Computed values

bare (0001) surface of α-Al₂O₃, surface Al atom (bonded to 3 O, and to O of the adsorbate; 0.3 Å above the adsorbate-free surface's top heavy atom) beside intact adsorbed acetylacetone (enol), coverage 0.73 per nm² by HSE06 ΔSCF on r²SCAN+rVV10 geometries (remark: its calibration, in a metal, may not carry over; at best metastable, as a reacted form is lower) -> Al 2p3/2 binding energy (referenced to the vacuum level of the adsorbate-free surface, calibrated to one measured line) 78.58 eV